Calculated properties

compound	symmetry	functional	remark	formation enthalpy [eV atom⁻¹]
PdY2Ge	Amm2	PET-OMat-S (machine-learned potential)	-	-0.91
Ir2EuGe2	I4/mmm	DFT-PBEsol	-	-0.74
Al4CuTi	Amm2	r²SCAN+rVV10	-	-0.29
Zn5S4Se	I-4	DFT (r2SCAN)	-	-0.96
InNi5	Cmmm	r²SCAN+rVV10	-	-0.01
HfTi3CN3	P4/mmm	optB88-vdW	doubtful: it includes the strain energy of another functional's geometry	-1.72
Ca2PSb2	Immm	DFT (r2SCAN)	-	-0.83
WRu2Ni	P4/mmm	DFT-PBEsol	-	-0.05
BiMg2SrSb	Cmcm	DFT (r2SCAN)	-	-0.73
In2CdGeSb3As	Cm	hybrid DFT (HSE06)	-	-0.14
ZnHgMg2S4	P-4m2	PET-MAD-S 1.6 (machine-learned potential)	-	-1.13
SnPdLa	P-6m2	DFT-PBEsol	-	-0.91
In2CdCu2Se5	Cm	r²SCAN+SOC	-	-0.59
RbSiH2	C2	r²SCAN+D4	-	-0.16
Cu4Hg2SiGeS8	Pm	AM05	doubtful: it includes the strain energy of another functional's geometry	-0.31
Zn5STe4	Imm2	DFT (r2SCAN)	-	-0.62
Lu3S2	R-3m	PET-OMat-S (machine-learned potential)	-	-1.52
NiCuP	F-43m	OFR2	-	-0.26
Zn2HgMgO4	Pmm2	DFT (LDA)	doubtful: it includes the strain energy of another functional's geometry	-1.66
Cs2BaSrCl6	P4/m	DFT (r2SCAN)	-	-2.63
ZnCdMgTeSe2	C2	DFT (r2SCAN)	-	-0.91
Ti2In	Cmcm	MS-PBEl	-	-0.20
Al2NiIr2FeTi2	P-4m2	DFT (r2SCAN)	-	-0.83
MoWO4	Cmmm	DFT-PBEsol	-	-1.98